Computed values

ZnSe (zinc(II) selenide), Li_Zn-Cl_Se, charge 0, C3v symmetry, local vibrational mode: the highest of 2, 2-fold degenerate by HSE06 at r2SCAN's lattice → harmonic vibrational frequency (64-site supercell, single k-point) 399 1/cm
2H-tungsten disulphide, H_i-N_S, 2H polytype, at the measured lattice, charge 0, C3v symmetry, local vibrational mode: the highest of 4, mainly a stretch of N-H by r²SCAN → vibrational frequency in the harmonic approximation 3465 1/cm, ω_harm (defect H → D) 2537 1/cm, harmonic wavenumber after ¹⁴N → ¹⁵N isotopic substitution at the defect N atom 3458 1/cm
cubic indium sesquioxide, O_i-W_In, charge +1, C1 symmetry, local vibrational mode: the 5th highest of 5, mostly of atoms other than the defect's O by r²SCAN (remark: its lab check passed, but had no case like this; may lie within the host's longitudinal optical band) → vibrational frequency in the harmonic approximation 655 1/cm, harmonic vibrational frequency with ¹⁸O substituted for ¹⁶O at the defect O atom 651 1/cm
o-hafnium dioxide (Pca2_1), C_O-C_O, charge -2, at a 3-fold site of O and a 4-fold site of O, C1 symmetry, local vibrational mode: the highest of 2, mainly a stretch of C-C by RPBE at r2SCAN's lattice (remark: its lab check passed, but had no case like this) → vibrational frequency in the harmonic approximation 998 1/cm
HfSiO4 (hafnium orthosilicate) (I4_1/amd), V_O-N_O, charge +3, C1 symmetry, local vibrational mode: the highest of 2, an asymmetric O-N-Si stretch, in a phonon gap by PBEsol at r2SCAN's lattice (remark: its lab check passed, but had no case like this) → vibrational frequency in the harmonic approximation 777 1/cm
otherwise H-passivated (110) surface of Si, band of the bend of SiH bonded to three Si (6 modes per cell) beside the reacting site before the step SiHCl3(g) → SiCl3* + H* (at two bonded surface atoms (bare Si and bare Si)), 1.3 nm² cell by r2SCAN+rVV10 → mean harmonic wavenumber weighted by IR intensity 624 1/cm, harmonic wavenumber after deuteration (H → D) 466 1/cm
β-Si3N4(0001) with 6.0 NH2 and 6.0 NH per nm², band of the bend of CH bonded to two C and Ru (mixed with the C-C stretch of CH bonded to two C and Ru; the 3rd highest in wavenumber of 4 such; 2 modes per cell) at the reacting site after the step N-H* + RuCp2 → N-Ru(C5H5)* + CpH, 1.5 nm² cell by HSE06-D3(BJ) (remark: such values missed their lab check in r2SCAN+rVV10; the product may have lower forms) → mean harmonic wavenumber weighted by IR intensity 1020 1/cm
(101) surface of α-cristobalite SiO2 with 4.9 Q³ silanols/nm², band of the bend of OH bonded to Si (mixed with the Si-O stretch of O bonded to Hf and Si; the lower in wavenumber of 2 such; one mode per cell) at the reacting site after the step Hf-O-H* + SiH(NMe2)3 → Hf-O-SiH(NMe2)2* + HNMe2 (earlier: HfCl4 binds at O-H and loses Cl as HCl, then H2O replaces the grafted group's Cl with OH, releasing HCl (three times)), 1.6 nm² cell by rev-vdW-DF2 (remark: such values missed their lab check in r2SCAN+rVV10; the product may have lower forms) → vibrational frequency in the harmonic approximation 1017 1/cm
hydroxylated alpha-Al2O3 (0001) carrying 15.3 × 10¹⁴ bridging OH/cm², gain peak (mostly the antisymmetric C-H stretch of CH3 bonded to C) in the infrared difference spectrum (after less before, reacting groups only, field normal to the surface, 20 cm-1 line width) of the step Ru(dmbd)(CO)3 → Ru(dmbd)(CO)2* + CO (dmbd = 2,3-dimethylbutadiene), 1.4 nm² cell by r2SCAN+rVV10 (remark: such values missed their lab check in r2SCAN+rVV10; the product may have lower forms) → vibrational frequency in the harmonic approximation 3123 1/cm
clean Cu(111), band of the symmetric Cu-C stretch of C bonded to three Cu and O (mixed with the motion of the slab's own bonds; skeletal bend at Cu bonded to C and 9 Cu; one mode per cell) at the reacting site after the step Mo(CO)6 → Mo(CO)5* + CO*, 0.9 nm² cell by GGA-PBEsol (remark: such values missed their lab check in r2SCAN+rVV10; the product may have lower forms) → vibrational frequency in the harmonic approximation 343 1/cm
clean Mo(110), band of the twist of CH2 bonded to C and three Mo (mixed with the rock of CH3 bonded to C; antisymmetric deformation of CH3 bonded to C; one mode per cell) at the reacting site before the step Et* + H* → C2H6 (earlier: C2H6 dissociates at a bond to H), 1.1 nm² cell by r2SCAN+rVV10 (remark: such values missed their lab check in r2SCAN+rVV10) → vibrational frequency in the harmonic approximation 1164 1/cm, harmonic wavenumber after deuteration (H → D) 897 1/cm
amorphous InGaZnO4 with 6.9 OH/nm², band of the rock of CH3 bonded to C (mixed with the C-C stretch of CH3 bonded to C; the lower in wavenumber of 2 such; one mode per cell) at the reacting site before the step O-SiH2(NEt2)* + H2O → O-SiH2(OH)* + HNEt2 (earlier: SiH2(NEt2)2 binds at O-H and loses NEt2 as HNEt2), 1.2 nm² cell by GGA-PBEsol (remark: such values missed their lab check in r2SCAN+rVV10; one small patch, and a learned potential made the glass) → vibrational frequency in the harmonic approximation 1063 1/cm
2H-tungsten diselenide (P6_3/mmc), Ta_W-P_Se, 2H polytype, at the measured lattice, charge 0, Cs symmetry, local vibrational mode: the highest of 3 by GGA-PBEsol → vibrational frequency in the harmonic approximation 365 1/cm
zinc-blende AlAs (F-43m), O on As's site next to a vacancy of Al, charge 0, C3v symmetry, local vibrational mode: the 4th highest of 5, in a phonon gap by r²SCAN (remark: its lab check passed, but had no case like this; the ground state's spin is unsure) → vibrational frequency in the harmonic approximation 271 1/cm, harmonic vibrational frequency with ¹⁸O substituted for ¹⁶O at the defect O atom 262 1/cm
GaAs (gallium(III) arsenide), Li_i-Mg_Ga, charge 0, C2v symmetry, local vibrational mode: the 2nd highest of 6 by HSE06 at r2SCAN's lattice → harmonic vibrational frequency (64-site supercell, single k-point) 380 1/cm
bare W(110), band of the antisymmetric C-H stretch of CH2 bonded to C and S (mixed with the antisymmetric C-H stretch of CH3 bonded to C; one mode per cell) at the reacting site after the step EtSH → SEt* + H* (EtSH dissociates at a bond to H), 1.1 nm² cell by r2SCAN+rVV10 (remark: such values missed their lab check in r2SCAN+rVV10; the product may have lower forms) → vibrational frequency in the harmonic approximation 3112 1/cm, Morse-estimated fundamental ν_01 2982 1/cm, harmonic wavenumber after deuteration (H → D) 2310 1/cm